Computed values

ordered Mg0.25Zn0.75O in Pmc2_1, Pmc21 site ordering, fraction of unlike pairs = 42% / SevenNet-0 (machine-learned potential) / E − E(Pmn21 ordering) 0.190 meV/atom
ordered GeS0.5Se0.5 in P2_1/m / PET-OMat-S (machine-learned potential) (remark: doubtful: it includes the strain energy of another functional's geometry) / E − E(Pmn21 ordering) 0.003 meV/atom
ordered InTe0.5S0.5 in Fdd2 / PBEsol (remark: doubtful: it includes the strain energy of another functional's geometry) / E − E(Pmn21 ordering) -10.42 meV/atom
ordered In0.5Ga0.5P in Aem2 / PBEsol / E − E(Pmn21 ordering) -3.914 meV/atom
ordered Hf0.5Zr0.5Si in Pmc2_1 / PBE (remark: doubtful: it includes the strain energy of another functional's geometry) / E − E(Pmn21 ordering) 0.470 meV/atom
lithium thiogallate in P-4m2 / LDA (remark: doubtful: it includes the strain energy of another functional's geometry) / E − E(Pmn21 ordering) -77.25 meV/atom
Cu3PS4 in Pc / r2SCAN (remark: doubtful: it includes the strain energy of another functional's geometry) / E − E(Pmn21 ordering) 149.3 meV/atom
ordered SnS0.5Se0.5 in Cm / rev-vdW-DF2 / E − E(Pmn21 ordering) 0.742 meV/atom